{"formula": "In₂Ca₄O", "sg": "I4₁/amd", "case": "Mg_Ca defect (13-fold site), sublattice concentration 1/16", "xc": "PBEsol", "substitutional energy [eV]": 0.69}
{"formula": "Hf3Ge2", "sg": "P4/mbm", "case": "Fe substituting for Ge, 1 in 12", "xc": "SOGGA11", "remark": "doubtful: it includes the strain energy of another functional's geometry", "substitutional energy [eV]": 1.76}
{"formula": "PdGa5", "sg": "I4/mcm", "case": "Au substituting for Pd, 1 in 4", "xc": "PET-OMat-S (machine-learned potential)", "substitutional energy [eV]": 1.22}
{"formula": "ScLaGeO₅", "sg": "C2/c", "case": "Y_La defect, sublattice concentration 1/4", "xc": "r2SCAN", "substitutional energy [eV]": 0.22}